Calculated properties

DFT-r2SCAN gives Ru_{i} in Hf33.33O66.67 glass (mean over sites, Fermi level at the valence band's top, against hcp Ru) (remark: the same calculation in HSE06 failed its lab check; a learned potential made the glass) a formation energy (charge +4) of -3.41 eV, a formation energy (charge +3) of -2.67 eV, a formation energy (charge +2) of -1.27 eV, a formation energy (charge +1) of 1.12 eV and a formation energy (charge 0) of 3.75 eV.

DFT-r2SCAN predicts that interstitial F in amorphous La2O3 (mean over sites, Fermi level at the valence band's top, against F2 molecules) (remark: the same calculation in HSE06 failed its lab check; a learned potential made the glass) has a formation energy (charge 0) of -2.77 eV and a formation energy (charge -1) of -2.62 eV.

DFT-r2SCAN predicts that F_{N} in Al42.86N14.29O42.86 glass (mean over sites, Fermi level at the valence band's top, against F2 molecules and N2 molecules) (remark: the same calculation in HSE06 failed its lab check in oxides; a learned potential made the glass) has a formation energy (charge +2) of -5.30 eV, a formation energy (charge +1) of -2.21 eV, a formation energy (charge 0) of 0.06 eV and a formation energy (charge -1) of 3.94 eV.

DFT-r2SCAN predicts that Ga on Sc's site in amorphous Sc2O3 (mean over sites, Fermi level at the valence band's top, against α-Ga and hcp Sc) (remark: the same calculation in HSE06 failed its lab check; a learned potential made the glass) has a formation energy (charge +1) of 4.33 eV, a formation energy (charge 0) of 4.46 eV, a formation energy (charge -1) of 8.63 eV and a formation energy (charge -2) of 11.99 eV.

DFT-r2SCAN predicts that Hf_{Zr} in Zr18.18Al18.18O63.64 glass (mean over sites, Fermi level at the valence band's top, against hcp Hf and ω-Zr) (remark: the same calculation in HSE06 failed its lab check; a learned potential made the glass) has a formation energy (charge +1) of -0.31 eV, a formation energy (charge 0) of -0.14 eV and a formation energy (charge -1) of 3.75 eV.

DFT-r2SCAN gives Ag on Si's site in amorphous SiO2 (mean over sites, Fermi level at the valence band's top, against fcc Ag and Si) (remark: the same calculation in HSE06 failed its lab check; a learned potential made the glass) a formation energy (charge 0) of 12.14 eV, a formation energy (charge -1) of 13.76 eV and a formation energy (charge -2) of 17.83 eV.

DFT-r2SCAN predicts that a Re substitutional on In (ReIn) in amorphous InGaZnO4 (site-averaged, E_F at VBM, referenced to hcp Re and tetragonal In) (remark: the same calculation in HSE06 failed its lab check; a learned potential made the glass) has a formation energy (charge +3) of -2.40 eV, a formation energy (charge +2) of -1.35 eV and a formation energy (charge +1) of 0.42 eV.

DFT-r2SCAN predicts that Co_{Al} in Al25Hf12.5O62.5 glass (mean over sites, Fermi level at the valence band's top, against fcc Co and fcc Al) (remark: the same calculation in HSE06 failed its lab check; a learned potential made the glass) has a formation energy (charge +1) of 5.03 eV, a formation energy (charge 0) of 5.42 eV, a formation energy (charge -1) of 7.41 eV and a formation energy (charge -2) of 11.56 eV.